r2SCAN gives monoclinic Ag2 Al2 S3 Te1 (C2, #5) an average volume per atom of 23.3 Å³/atom.
r2SCAN gives rhombohedral F6 Ge1 Pd1 (R-3, #148) a net spin moment of 0.00 μB per atom.
HSE06, with r2SCAN's spin-orbit correction gives monoclinic Bi1 Na5 O5 (C2/m, #12) a theoretical band gap energy E_g of the photodiode material of 2.48 eV.
r2SCAN gives the (10-11) surface of rhombohedral nickel subselenide (R32, #155) (treated as non-magnetic) an E_vac − E_F of 4.59 eV.
r2SCAN gives monoclinic O4 Sc2 Y1 (Pm, #6) a net spin moment of 0.02 μB per atom.
r2SCAN+rVV10 gives PbZrO4 (Cmmm) a rigidity modulus of 74 GPa and a Young's modulus of 196 GPa.
r2SCAN gives the (112) surface of orthorhombic In2 Pr3 Sn3 (Cmcm, #63) a surface energy σ of 0.93 J m⁻².
HSE06 predicts that trigonal Ge1 Pb2 Se2 Te1 (P3m1, #156) has a theoretical E_g (direct) of 0.88 eV.